## Y3GaO6 (110) on a ZnF2 (101) substrate
r2SCAN+rVV10 results
work of separation: 1.17 J/m²
shortest distance across: 1.90 Å
interface dipole: -1.07 eV

## Pa-3 PdAs2(100) on I-42m Cu2WS4(001)
r2SCAN+rVV10 with HSE06 band edges results
remark: this method failed a lab check: a barrier's change between two metals on one substrate
electron barrier: 0.87 eV
hole barrier: 1.43 eV

## AlSb0.3125As0.6875/Al0.8125In0.1875As heterojunction grown on GaAs(001)
HSE06 + SOC results
electron barrier from the first layer into the second: 0.099 eV
hole barrier from the first layer into the second: 0.459 eV
calculated first layer's gap: 1.289 eV
calculated second layer's gap: 1.848 eV

## a-Y2Zr2O7–GaN interface
r2SCAN with hybrid band edges results
remark: a learned potential made the glass
hole barrier: 1.178 eV

## WN (10-10) on an As2Te3 (100) substrate
r2SCAN+rVV10 results
remark: this method failed a lab check: work of separation
work of separation: 0.27 J/m²

## Pm-3m HoHg(110) on F-43m InSb(110)
r2SCAN+rVV10 results
remark: this method failed a lab check: work of separation
work of separation: 1.54 J/m²

## Ba2HfS4 (110)/MgB7 (011) interface
r2SCAN+rVV10 with HSE06 band edges results
valence offset (film less substrate): -1.19 eV
conduction offset (film less substrate): -1.72 eV

## V3Si (100) on a Cu2SnTe3 (010) substrate
r2SCAN+rVV10 results
work of separation: 2.41 J/m²
shortest distance across: 2.38 Å
contact potential: -0.82 eV

## Al (100)–1L MoTe2 interface
r2SCAN+rVV10 results
unrelaxed work of separation: 0.423 J/m²
spacing: 3.256 Å
work function of the contact: 4.400 eV
change of vacuum level on adding the sheet: -0.036 eV

## V2C (010)/SrCN2 (11-20) interface
r2SCAN+rVV10 with HSE06 band edges results
remark: this method failed a lab check: a barrier's change between two metals on one substrate
electron barrier: 1.71 eV
hole barrier: 2.70 eV

## NiAl (110)/Nb2O5 (001) interface
r2SCAN+rVV10 with HSE06 band edges results
remark: this method failed a lab check: a barrier's change between two metals on one substrate
electron barrier: 0.25 eV
hole barrier: 3.85 eV

## Ta2Si (101) on an InSbS3 (001) substrate
r2SCAN+rVV10 results
shortest distance across: 2.40 Å
interface dipole: -0.62 eV

## P63/mmc Ti3SiC2(0001) on P2/c ScNbO4(010)
r2SCAN+rVV10 results
remark: this method failed a lab check: work of separation
work of separation: 2.65 J/m²

## P4/nmm LaOF(100) on Cc BiScO3(010)
r2SCAN+rVV10 results
work of separation: 1.10 J/m²
shortest distance across: 2.08 Å
interface dipole: -0.94 eV

## triclinic HfZrO4 (001) [baddeleyite (001)] on a Sr3SiO (010) substrate
r2SCAN+rVV10 results
work of separation: 1.42 J/m²
shortest distance across: 1.99 Å
interface dipole: 1.40 eV

## TmMg (100)/NdB3O6 (10-1) interface
r2SCAN+rVV10 with HSE06 band edges results
remark: this method failed a lab check: a barrier's change between two metals on one substrate; 4f levels left out
electron barrier: 2.23 eV
hole barrier: 5.22 eV

## P63/mmc Ti2AlN(0001) on R3m InSe(0001)
r2SCAN+rVV10 results
remark: this method failed a lab check: work of separation
work of separation: 2.40 J/m²

## In3Rh gate on a-HfSiO4
r2SCAN meta-GGA results
remark: a learned potential made the glass
work function of the parted electrode: 4.034 eV
unrelaxed work of separation: 0.347 J/m²

## Mg0.9375Zn0.0625S/ZnSe heterojunction grown on ZnSe(001)
HSE06 + SOC results
electron barrier from the first layer into the second: -0.505 eV
hole barrier from the first layer into the second: -1.557 eV
calculated first layer's gap: 4.385 eV
calculated second layer's gap: 2.323 eV

## bilayer SrCl2O4
r2SCAN+rVV10 results
remark: this method failed a lab check: normal stiffness
normal stiffness: 59.5 GPa/nm

## I4/mmm SrGa4(103) on Pmc21 AlInN2(110) [wurtzite (10-10)]
r2SCAN+rVV10 results
remark: this method failed a lab check: work of separation
work of separation: 1.64 J/m²

## crystalline HfTaN2 on amorphous HfO2
r2SCAN meta-GGA results
remark: a learned potential made the glass
work function of the parted electrode: 4.482 eV
unrelaxed work of separation: 1.435 J/m²

## t-HfO2 (100) on a HfSiO4 (101) substrate
r2SCAN+rVV10 results
work of separation: 2.61 J/m²
shortest distance across: 2.01 Å
interface dipole: 0.19 eV

## YNi2 (100) on a Na2HgO2 (001) substrate
r2SCAN+rVV10 results
shortest distance across: 2.02 Å
interface dipole: 0.92 eV

## P63/mmc InGaO3(0001) on P63/mmc K3Sb(0001)
r2SCAN+rVV10 with HSE06 band edges results
valence offset (film less substrate): -3.44 eV
conduction offset (film less substrate): -1.01 eV

## BaAg2 (011) on a SiO2 (100) [I-42d] substrate
r2SCAN+rVV10 results
shortest distance across: 2.47 Å

## Ge2Sb2Te5 (0001)/hexagonal MoS2 (0001) interface
r2SCAN+rVV10 with HSE06 band edges results
valence offset (film less substrate): 0.94 eV
conduction offset (film less substrate): -0.17 eV

## TiAl (101)/Mg2NF (100) interface
r2SCAN+rVV10 with HSE06 band edges results
remark: this method failed a lab check: a barrier's change between two metals on one substrate
electron barrier: 1.26 eV
hole barrier: 2.41 eV

## Zr (0001) on a RbPrSe2 (0001) substrate
r2SCAN+rVV10 results
remark: this method failed a lab check: work of separation
work of separation: 0.23 J/m²

## F-43m SiGe(110) on I-42d CuInSe2(110)
r2SCAN+rVV10 results
work of separation: 1.66 J/m²
shortest distance across: 2.35 Å
interface dipole: 0.22 eV

## I41md NbP(103) on R-3m CdCl2(0001)
r2SCAN+rVV10 results
remark: this method failed a lab check: work of separation
work of separation: 0.25 J/m²

## crystalline Nb3HfC4 gate on a-Al2O3, with 7 interfacial O atoms per nm²
r2SCAN meta-GGA results
remark: a learned potential made the glass; this method failed its lab check
effective work function: 4.495 eV